Computed values

SCAN+rVV10 predicts that Ti₃C₂V (P6₃/mmc) has a near-Fermi-level density of states (DOS, window half-width ≈ 0.4 eV) of 0.694 states/eV per atom.
hybrid DFT (HSE06) gives SrMg2InGa (Fmm2) a near-Fermi-level density of states (DOS, window half-width ≈ 0.4 eV) of 0.420 states/eV per atom and a highest zone-center phonon frequency of the computed cell of 241.5 cm^-1.
hybrid DFT (HSE06) gives Mg₂PdAuAl (C2/c) a near-Fermi-level density of states (DOS, window half-width ≈ 0.4 eV) of 0.295 states/eV per atom and a highest zone-center phonon frequency of the computed cell of 373.3 cm^-1.
BEEF-vdW predicts that Cr2Ni3AuPd2 (Fmmm) has a near-Fermi-level density of states (DOS, window half-width ≈ 0.4 eV) of 1.291 states/eV per atom, a spin polarisation in the vicinity of the Fermi level of 69.17 %, a maximum local spin moment of 3.068 μ_B and an energy relative to the composition-weighted average of CrAu₂Pd and CrNi₂Pd in their P4/mmm forms of 59.65 meV atom⁻¹.
vdW-DF-cx gives Ag₃Cu₅ (Cmmm) a near-Fermi-level density of states (DOS, window half-width ≈ 0.4 eV) of 0.293 states/eV per atom.
vdW-DF2 predicts that Nb2PtNi (Cmmm) has a near-Fermi-level density of states (DOS, window half-width ≈ 0.4 eV) of 0.876 states/eV per atom.
DFT (PBEsol) predicts that Yb₂Ag₃RuSi₄ (C222) has a near-Fermi-level density of states (DOS, window half-width ≈ 0.4 eV) of 2.402 states/eV per atom, a GH of 51.83 GPa, a Hill Young's modulus EH of 134.5 GPa, a highest zone-center phonon frequency of the computed cell of 466.3 cm^-1, an energy relative to the composition-weighted average of YbRu₂Si₂ and YbAg₂Si₂ in their I4/mmm forms of 37.76 meV atom⁻¹ and a Poisson's ratio from the Hill-averaged bulk and shear moduli of 0.298.
DFT (PBEsol) gives La₃GeSe₂ (C2/m) a near-Fermi-level density of states (DOS, window half-width ≈ 0.4 eV) of 0.386 states/eV per atom.
DFT (PBEsol) predicts that MoRuIrSi₃ (Pmm2) has a near-Fermi-level density of states (DOS, window half-width ≈ 0.4 eV) of 0.468 states/eV per atom and a highest zone-center phonon frequency of the computed cell of 366.1 cm^-1.
DFT (r2SCAN) predicts that Cu₂SnSb (P6̄m2) has a near-Fermi-level density of states (DOS, window half-width ≈ 0.4 eV) of 0.361 states/eV per atom and a highest zone-center phonon frequency of the computed cell of 218.4 cm^-1.
r2SCAN+SOC gives V₃Zn₆Al₂Ga (C2/m) (-1.5% (001) biaxial strain) a near-Fermi-level density of states (DOS, window half-width ≈ 0.4 eV) of 0.321 states/eV per atom, an E_strained − E_unstrained of 5.885 meV atom⁻¹ and a half-trace of the in-plane stress tensor (compression negative) of -4.796 GPa.
OFR2 gives Ni₄In₅Sn₃ (P4̄3m) (remark: doubtful: the k-mesh, or the interpolation on it, may be too coarse) a near-Fermi-level density of states (DOS, window half-width ≈ 0.4 eV) of 0.452 states/eV per atom.